O9PbSi4 (space group P-6c2) / r2SCAN / a-axis lattice constant 6.416 Å / cell length c 9.419 Å / ρ 4.584 g/cm^3 / ⟨dNN⟩ 1.703 Å / average distance between Si and its 4 nearest neighbours 1.661 Å
Ag2S2SnTe2Zn (space group Fmm2), neutral Sn on the Te site (SnTe), periodic cell with 32 atoms / HSE06 / calculated largest eigenvalue gap in the neighborhood of the Fermi level 0.479 eV / calculated energy of the lowest unoccupied state relative to the highest occupied state 0.479 eV
Mg2Pb5S5Se2 (space group Cm), neutral S vacancy (VS) (site 3 of 5), 42-atom supercell, referenced to the pure elements / r²SCAN+rVV10 / defect formation energy 2.38 eV
AlFe3 (space group P63/mmc) / PBEsol+SOC / total magnetic moment per atom 1.65 Bohr magnetons per atom [measured: AlFe3 (Fm-3m): saturation moment per atom 1.3 μB]